| formula | system | theory | remark | C_Q(¹¹⁵In) [MHz] | quadrupolar asymmetry parameter ηQ |
|---|---|---|---|---|---|
| amorphous InGaZnO₄ (a-InGaZnO₄) | In atom (bonded to 5 O; 3.61 Å from the defect) at interstitial H (charge +1; as a hydroxyl; nearest metals Zn at 2.2 Å, In at 2.6 Å, Ga at 2.7 Å, In at 2.8 Å and Ga at 2.9 Å) | r2SCAN meta-GGA | such values missed their lab check, which had only other elements; a learned potential made the glass | -159 | 0.82 |